Relaxed structures from a DFT study of Ga on Al's site near the interface of Al2O3 on Al0.25Ga0.75N(0001)

They can include metastable forms and reference structures, such as a clean host or a free molecule. Learned potentials proposed many of the starting structures, and made any amorphous part.

A periodic cell (Al141Ga113H8N150O158, charge -2), relaxed in HSE06:
570
Lattice="11.037 11.47 0 -11.92 11.47 0 -0.3357 -0.4538 23.5157" pbc="T T T"
N -8.424 12.337 0.019
N 2.538 3.973 0.116
N -0.513 4.797 0.069
N -3.62 5.503 0.074
N 3.077 12.387 0.065
N -6.331 14.629 0.057
N 5.159 14.666 0.095
N -0.962 16.269 0.137
N -4.065 16.949 0.095
N 0.355 21.555 0.065
N 0.358 1.674 0.201
N 4.722 6.265 0.224
N -4.534 8.597 0.167
N 6.928 8.577 0.207
N 3.946 9.323 0.22
N 0.832 10.137 0.151
N -0.066 13.171 0.227
N -3.174 13.857 0.159
N 8.29 13.868 0.165
N 2.091 15.496 0.158
N 4.277 17.773 0.222
N 1.747 7.081 0.266
N -1.396 7.854 0.262
N -7.523 9.324 0.254
N -2.327 10.916 0.302
N 9.107 10.911 0.336
N -5.369 11.623 0.31
N 6.097 11.637 0.332
N 1.295 18.56 0.299
N -1.879 19.308 0.348
Ga -0.992 3.019 0.729
Al -6.742 12.911 0.727
Ga -9.736 13.634 0.722
Ga 1.761 13.666 0.745
Ga -4.56 15.172 0.691
Ga 6.927 15.199 0.697
Ga 1.229 5.25 0.769
Ga -1.876 6.012 0.762
Ga -4.924 6.77 0.771
Al 3.499 7.573 0.828
Ga 0.38 8.362 0.84
Al -5.799 9.827 0.847
Al 5.659 9.829 0.839
Ga -8.912 10.613 0.755
Ga 2.616 10.642 0.778
Ga -0.507 11.366 0.841
Al 4.753 12.946 0.754
Ga -1.431 14.479 0.761
Ga -7.599 15.916 0.766
Ga 3.893 15.945 0.784
Ga 0.781 16.737 0.828
Ga -2.346 17.467 0.826
Ga -5.378 18.221 0.79
Ga -0.973 22.807 0.801
Ga -2.777 9.083 0.858
Ga 8.662 9.087 0.912
Al -3.616 12.171 0.861
Al 7.845 12.189 0.886
Al 3.049 19.048 0.856
Ga -0.089 19.825 0.861
N -0.959 2.976 2.695
N 4.314 4.482 2.73
N 1.244 5.303 2.737
N -1.856 6.023 2.734
N -4.951 6.805 2.73
N 6.522 6.794 2.749
N 3.403 7.562 2.725
N -5.816 9.89 2.737
N 5.66 9.892 2.74
N -8.93 10.667 2.721
N 2.569 10.677 2.741
N -3.674 12.147 2.746
N -6.751 12.858 2.673
N 4.74 12.873 2.698
N -9.768 13.634 2.701
N 1.717 13.651 2.724
N -1.404 14.446 2.716
N -4.524 15.19 2.695
N 6.967 15.205 2.701
N 3.878 15.971 2.746
N 2.956 19.036 2.744
N 0.4 8.312 2.786
N -2.743 9.091 2.786
N 8.722 9.091 2.83
N -0.529 11.384 2.775
N 10.945 11.373 2.751
N 7.802 12.156 2.767
N 0.795 16.782 2.779
N -2.311 17.485 2.78
N -0.052 19.782 2.805
Ga 0.362 1.702 3.349
Ga 2.545 3.975 3.335
Ga -3.633 5.514 3.342
Ga 4.748 6.279 3.346
Ga -7.609 9.372 3.344
Ga 3.874 9.364 3.347
Al -5.415 11.652 3.326
Al 6.064 11.652 3.34
Al -8.48 12.4 3.335
Al 3.011 12.41 3.346
Ga -3.186 13.941 3.347
Ga -6.285 14.659 3.319
Ga 5.207 14.674 3.325
Ga -0.524 4.754 3.359
Al 1.686 7.044 3.357
Ga -1.402 7.808 3.364
Ga -4.515 8.583 3.385
Ga 6.946 8.579 3.405
Ga 0.82 10.121 3.388
Ga -2.314 10.886 3.383
Ga 9.161 10.892 3.395
Ga -0.072 13.181 3.364
Ga 8.301 13.951 3.35
Ga 2.112 15.458 3.354
Ga -0.973 16.222 3.39
Ga -4.093 16.969 3.363
Ga 4.318 17.764 3.352
Al 1.239 18.523 3.384
Ga -1.855 19.279 3.39
Ga 0.364 21.592 3.399
N 6.081 11.649 5.245
N -5.403 11.654 5.229
N 0.31 1.727 5.311
N -2.693 2.48 5.315
N 2.539 3.978 5.291
N -0.552 4.71 5.324
N -3.664 5.553 5.3
N -6.682 6.325 5.311
N 4.789 6.313 5.309
N 1.666 7.037 5.26
N -1.445 7.842 5.317
N -4.491 8.57 5.338
N -7.642 9.396 5.296
N 3.842 9.387 5.299
N -10.658 10.134 5.346
N 0.828 10.133 5.336
N -2.31 10.843 5.335
N -8.521 12.372 5.255
N 2.967 12.376 5.263
N -0.13 13.205 5.319
N -3.143 13.951 5.307
N -6.283 14.686 5.281
N 5.206 14.692 5.286
N 2.103 15.459 5.305
N -0.996 16.186 5.347
N -4.115 17.015 5.318
N 1.221 18.515 5.282
N -1.889 19.313 5.341
N 6.983 8.564 5.361
N 9.17 10.843 5.351
Ga 2.091 2.201 5.948
Al -0.974 2.966 5.945
Ga -4.059 3.743 5.912
Ga 4.31 4.508 5.894
Ga 1.219 5.257 5.941
Ga -1.87 6.028 5.91
Al -4.944 6.814 5.899
Al 6.521 6.807 5.911
Ga -8.049 7.591 5.913
Ga 3.427 7.583 5.911
Ga 0.348 8.33 5.917
Al -2.746 9.088 5.913
Al 8.728 9.09 5.932
Ga -5.847 9.874 5.902
Ga 5.629 9.871 5.92
Al -8.932 10.64 5.923
Al 2.555 10.636 5.917
Ga -0.532 11.395 5.945
Ga -3.641 12.156 5.912
Ga 7.842 12.157 5.928
Ga -6.751 12.902 5.899
Ga 4.74 12.905 5.901
Ga 1.659 13.673 5.941
Al -1.424 14.437 5.941
Ga -4.514 15.204 5.916
Ga 3.882 15.986 5.89
Ga -2.323 17.502 5.924
Ga -0.098 19.805 5.939
Ga -0.093 -0.072 5.964
Ga 0.779 16.732 5.952
N 4.254 4.502 7.838
N -1.86 6.012 7.849
N -4.944 6.817 7.786
N 6.52 6.811 7.802
N -2.737 9.106 7.803
N 8.743 9.105 7.829
N -5.901 9.887 7.849
N -8.92 10.619 7.824
N 2.57 10.616 7.816
N -1.436 14.393 7.847
N 3.829 15.977 7.83
N -0.065 -0.041 7.923
N 2.049 2.242 7.929
N -0.98 2.916 7.859
N -4.041 3.711 7.865
N 1.245 5.235 7.911
N -8.05 7.633 7.865
N 3.428 7.629 7.862
N 0.342 8.322 7.862
N 5.578 9.883 7.869
N -0.506 11.436 7.9
N -3.65 12.19 7.867
N 7.836 12.185 7.891
N -6.773 12.923 7.851
N 4.721 12.923 7.853
N 1.618 13.713 7.912
N -4.498 15.177 7.869
N 0.804 16.707 7.927
N -2.313 17.491 7.864
N -0.1 19.793 7.887
Ga -6.717 6.312 8.408
Ga 4.742 6.303 8.426
Ga -4.525 8.629 8.428
Ga 6.951 8.622 8.442
Ga -6.309 14.713 8.446
Ga 5.188 14.715 8.435
Al -2.73 2.462 8.46
Al 2.553 3.988 8.501
Ga -0.566 4.731 8.518
Ga -3.636 5.534 8.465
Ga 1.672 7.058 8.497
Ga -1.43 7.799 8.478
Al -7.628 9.391 8.462
Al 3.848 9.379 8.475
Ga -10.677 10.104 8.535
Ga 0.806 10.103 8.506
Ga -2.298 10.895 8.464
Ga 9.188 10.893 8.501
Ga -5.43 11.672 8.497
Ga 6.053 11.666 8.515
Ga -8.538 12.406 8.518
Ga 2.952 12.402 8.5
Al -0.116 13.184 8.511
Al -3.183 13.929 8.453
Al 2.13 15.454 8.475
Ga -1.021 16.201 8.503
Ga -4.09 16.997 8.468
Ga 1.234 18.533 8.508
Ga -1.871 19.271 8.505
Al 0.323 1.7 8.553
N -2.703 2.484 10.342
N -6.709 6.295 10.324
N 4.749 6.281 10.347
N -3.156 13.954 10.335
N 2.623 4.011 10.415
N -3.672 5.548 10.409
N 1.682 7.05 10.449
N -1.442 7.767 10.409
N -4.558 8.715 10.359
N 6.925 8.698 10.375
N -7.637 9.429 10.356
N 3.838 9.411 10.376
N -2.286 10.899 10.398
N 9.202 10.885 10.446
N -0.144 13.203 10.445
N -6.338 14.747 10.383
N 5.161 14.749 10.367
N 2.209 15.468 10.385
N -4.123 17.009 10.415
N -1.87 19.237 10.45
N 0.292 1.687 10.505
N -0.597 4.712 10.485
N -10.643 10.049 10.497
N 0.84 10.07 10.457
N -5.473 11.689 10.456
N 6.008 11.675 10.485
N -8.576 12.379 10.487
N 2.92 12.379 10.465
N -1.055 16.189 10.471
N 1.246 18.508 10.48
Ga -4.076 3.731 10.918
Ga -4.535 15.189 10.922
Ga 0.785 16.68 10.893
Al 4.36 4.567 11.014
Ga 1.221 5.253 10.975
Ga -4.973 6.88 10.963
Ga 6.485 6.864 10.956
Ga -7.985 7.61 10.964
Ga 3.465 7.591 11.004
Ga -2.742 9.118 10.967
Ga 8.732 9.109 11.001
Al -5.9 9.923 10.989
Al 5.576 9.897 11.005
Ga -3.647 12.165 11.043
Ga 7.838 12.172 11.05
Ga -6.816 12.988 11.036
Ga 4.672 12.998 11.035
Ga 1.637 13.717 11.049
Al -1.476 14.425 11.033
Al 3.945 16.047 10.974
Ga 2.062 2.261 11.098
Al -1.021 2.952 11.061
Ga 0.319 8.27 11.097
Al -8.943 10.611 11.105
Al 2.536 10.619 11.096
Ga -0.515 11.349 11.069
Ga -0.113 19.731 11.145
Ga -1.938 6.023 11.18
Ga -11.993 11.289 11.187
Ga -2.398 17.491 11.174
H -3.597 12.183 12.583
H 7.909 12.213 12.588
O 6.564 7.326 12.719
O -4.86 7.374 12.72
O 5.295 9.838 12.743
O -6.18 9.936 12.724
O -4.604 14.822 12.75
O 6.881 14.83 12.745
O 4.306 16.258 12.73
O 0.697 16.452 12.72
O 1.127 5.175 12.799
O 3.8 7.403 12.815
O -7.598 7.493 12.759
O -2.41 8.986 12.784
O 4.283 13.535 12.838
O -7.213 16.19 12.781
O -2.885 20.407 12.819
O -1.082 3.012 12.876
O 0.166 7.967 12.949
O -8.929 10.774 12.898
O 2.595 10.845 12.885
O -0.281 10.952 12.865
O -7.204 13.457 12.861
O -1.531 14.463 12.857
O 1.863 2.527 13.003
O -2.471 6.093 12.994
O 1.422 13.895 12.973
O -2.947 17.577 13.005
O -0.232 19.327 13.035
O -0.715 22.163 12.984
Al -3.287 7.653 13.566
Al -6.247 14.819 13.647
Al 5.247 14.878 13.623
Al -3.807 19.105 13.558
Al -2.732 2.815 13.73
Al 0.475 3.726 13.729
Al 5.265 8.219 13.714
Al -6.152 8.318 13.695
Al -0.852 9.42 13.747
Al 0.055 15.02 13.674
Al 4.131 10.662 13.839
Al -7.354 10.763 13.844
Al -3.177 14.321 13.751
Al 3.548 17.521 13.785
Al 0.38 17.836 13.783
Al 3.931 5.962 13.871
Al 0.788 6.562 14.025
Al -8.634 13.629 13.999
Al 2.881 13.683 13.977
Al -1.382 20.628 13.953
Al 1.117 11.329 14.124
Al -10.372 11.107 14.189
O 8.207 12.716 14.616
O -3.226 12.76 14.626
O -0.828 16.833 14.595
O 1.959 17.655 14.631
O -0.382 5.284 14.652
O -4.547 8.58 14.75
Al -2.195 5.659 14.824
O 2.435 5.969 14.82
O 6.935 8.534 14.758
O 5.042 11.825 14.804
O -6.363 11.856 14.835
O 3.685 15.071 14.821
Al -2.605 17.175 14.792
O 5.112 6.733 14.904
O -6.395 6.802 14.898
O 4.155 9.233 14.877
O -7.268 9.32 14.857
O 0.633 9.823 14.879
O -7.753 14.937 14.885
O -2.525 3.91 15.038
O -2.119 7.508 15.027
O -2.019 10.218 15.008
O -8.813 12.115 14.973
O 2.596 12.246 14.994
O -0.054 12.396 15.011
O -2.339 19.059 14.985
O 0.41 0.738 15.069
O 9.428 10.159 15.105
O 6.187 14.341 15.086
O -5.212 14.361 15.087
O -2.896 15.425 15.051
O 0.264 21.07 15.121
Al 9.685 11.875 15.248
Al -1.761 11.927 15.27
O 0.809 3.29 15.433
Al -4.854 12.53 15.443
Al 6.548 12.517 15.436
O 0.429 14.87 15.408
O -4.401 17.31 15.55
O -4.043 5.789 15.583
Al -3.425 9.498 15.811
Al 7.958 9.525 15.847
Ga 0.659 8.279 15.898
Al -4.993 7.237 16.002
Al 6.478 7.218 16.02
Al -4.02 4.085 16.194
Al -4.413 15.592 16.188
Al -0.559 16.23 16.327
Al -0.17 4.643 16.388
O -4.138 10.994 16.399
O 7.207 10.981 16.406
Al -7.377 12.196 16.372
Al 4.01 12.199 16.354
Al 1.915 17.83 16.404
Al -7.463 9.022 16.544
Al 0.501 1.855 16.563
Al 2.28 6.231 16.588
Al 3.912 8.967 16.584
Al 0.122 13.423 16.561
Al -7.558 15.277 16.626
Al 3.893 15.347 16.571
O -8.978 8.105 16.721
O -1.219 1.183 16.789
O -1.761 5.593 16.77
O -1.588 12.732 16.812
O -2.175 17.165 16.838
O 0.293 17.643 16.846
Al 0.512 20.545 16.78
Al -2.298 18.942 16.902
Al -1.993 7.374 16.968
O 2.491 7.977 16.952
O -3.606 8.175 17.018
O 5.651 12.768 17.025
O -3.954 19.625 16.982
O -0.827 8.724 17.128
O -5.731 12.766 17.051
O 3.363 13.759 17.115
O -6.219 7.919 17.217
O 5.28 7.919 17.234
O -8.086 13.674 17.177
O -5.968 15.834 17.245
O 5.462 15.848 17.249
O 0.75 5.812 17.274
O -7.502 10.639 17.314
O 3.876 10.63 17.267
O 2.823 16.606 17.285
O -1.149 20.239 17.322
O 3.311 5.023 17.386
O -0.651 14.896 17.548
O -0.279 3.28 17.57
O -3.027 3.619 17.672
O -3.415 15.162 17.671
Al -4.702 11.715 17.925
Al 6.612 11.696 17.946
Al -1.915 2.289 17.965
O -10.469 12.727 18.001
O 1.091 12.868 18.025
Al -2.295 13.85 17.962
O -9.936 9.774 18.361
Al -2.416 5.135 18.576
Al -2.828 16.704 18.568
O 7.975 12.491 18.654
O -3.403 12.556 18.669
O -1.847 6.887 18.799
Al -1.029 9.319 18.768
Al 2.829 13.767 18.797
Al -6.411 7.583 18.942
O 1.981 9.993 18.922
Al -8.579 13.667 18.877
O -2.199 18.591 18.894
Al 5.091 7.516 18.96
Al 5.431 16.005 19.049
Al -1.7 20.618 19.015
O -5.505 10.637 19.075
O 5.77 10.646 19.084
O -0.525 10.977 19.129
Al -10.444 11.341 19.105
Al -5.994 15.97 19.063
O -2.673 10.004 19.168
Al -7.342 10.548 19.223
Al 3.786 10.473 19.203
Al 1.162 11.498 19.209
O 1.667 15.111 19.226
O -1.118 22.325 19.234
Al 0.277 3.23 19.333
O 2.129 3.491 19.275
Al 2.962 5.148 19.292
O -7.735 8.727 19.288
O 8.62 9.971 19.271
Al -0.147 14.841 19.334
Al 2.486 16.72 19.256
O 4.205 17.395 19.313
O 4.711 5.847 19.354
O 1.234 18.045 19.354
O -0.978 1.969 19.5
O -0.843 4.699 19.532
Al -0.134 6.468 19.476
O 1.782 6.476 19.488
Al 1.944 8.308 19.517
O 3.8 8.573 19.462
O -8.504 11.95 19.477
Al -2.012 11.854 19.547
O -1.348 13.545 19.489
O -1.264 16.317 19.502
Al 1.498 19.841 19.535
O -3.975 5.045 19.596
O 0.121 8.282 19.593
Al -4.251 9.527 19.65
Al 9.336 11.783 19.577
O 2.971 12.168 19.583
O -7.073 14.604 19.559
O 4.325 14.695 19.555
O -4.363 16.555 19.596
Al 7.005 9.607 19.75
Al -0.626 18.042 19.716
O -4.966 7.979 19.793
O 6.511 7.968 19.836
O -0.331 19.887 19.99
O -10.332 11.101 21.018
O 0.547 3.417 21.229
O 3.104 4.939 21.209
O -7.457 10.516 21.204
O 3.876 10.527 21.21
O 1.079 11.31 21.177
O 0.118 15.008 21.234
O 2.585 16.56 21.199
O -2.567 11.98 21.281
O 8.795 11.963 21.31
O -5.18 13.422 21.258
O 6.255 13.483 21.255
O -0.61 6.262 21.354
O -9.424 8.586 21.355
O 1.916 8.588 21.385
O -4.108 9.612 21.434
O -8.48 13.619 21.435
Al -6.666 14.289 21.449
Al 4.777 14.35 21.438
O -2.551 3.746 21.487
Al -3.882 5.029 21.512
O 7.169 9.664 21.527
Al -8.724 11.808 21.538
O 2.995 13.752 21.543
O -2.968 15.214 21.496
O -6.091 16.099 21.465
O 5.343 16.16 21.467
Al -4.314 16.49 21.534
O -1.11 17.745 21.478
Al -0.869 4.452 21.609
O -3.409 6.825 21.59
O -6.626 7.562 21.603
O -1.29 9.21 21.594
Al 2.757 11.919 21.581
O -3.906 18.285 21.637
O -1.929 20.643 21.64
Al 0.02 20.972 21.626
Al 2.244 3.486 21.736
O 4.823 7.509 21.663
Al -4.805 7.974 21.729
Al -1.319 15.926 21.734
Al 6.607 7.961 21.766
Al 3.612 8.879 21.816
Al 0.537 9.675 21.761
Al -3.555 13.477 21.774
Al 7.879 13.499 21.779
Al 1.804 15.068 21.788
Al 4.495 5.765 21.864
Al -1.757 7.442 21.923
Al -7.793 8.908 21.898
Al 4.03 17.297 21.868
Al -2.629 10.366 21.992
Al 8.699 10.362 22.029
Al -2.304 18.911 22.036
H 0.021 1.206 22.697
H -0.386 12.676 22.724
H 1.366 6.668 22.762
H -5.685 11.162 22.801
H 5.778 11.171 22.823
H 0.932 18.124 22.796
